DFT results

According to PBEsol, orthorhombic LaPt (Cmcm) has a lowest principal resistivity ρ<sub>min</sub> at 300 K (phonon scattering only) of 11.79 uOhm cm, a ρ<sub>max</sub>/ρ<sub>min</sub> over crystal directions of 1.86, an electron-phonon resistivity at 77 K in the Ziman approximation of 3.40 uOhm cm, a phonon-limited TCR at 300 K of 0.34 % per K, a Drude relaxation time at 300 K of 10.8 fs and a ħω_p (PBEsol) of 5.36 eV.

At the HSE06 level, orthorhombic KLiO (Cmce) shows a calculated E<sub>g</sub> (direct) of 4.13 eV.

According to r2SCAN, hexagonal K<sub>2</sub>ReH<sub>9</sub> (P-62m) has a magnetic moment per atom of 0.00 μB/atom.

According to rev-vdW-DF2, monoclinic K<sub>2</sub>MgPdF<sub>6</sub> (C2/m) (no spin) has a crystallographic density D<sub>x</sub> of 3.51 g/cm³.